Simulation summary

surface reaction Ir(MeNC(Me)NMe)(CO)$_{2}$(a) → Ir(CH$_{3}$NC(CH$_{3}$)NCH$_{2}$)(CO)$_{2}$(a) + H(a) on Ir(111) with a preadsorbed CN density of 6.2 nm⁻², 1.61 nm² cell, Me-amd: N,N'-dimethylacetamidinate by r2SCAN+rVV10//rev-vdW-DF2 (remark: the same calculation in rev-vdW-DF2 missed its lab check on clean surfaces' barriers; the layer rearranges into a higher form than its reference, and a lower one may exist; the search may have missed a lower arrangement of the layer) → energy barrier for the surface reaction from the adsorbed initial state 0.92 eV, E$_{a}$,rev (from separately adsorbed products) 0.16 eV, transition-state level on the energy profile, with the gas-phase reactant as zero -2.78 eV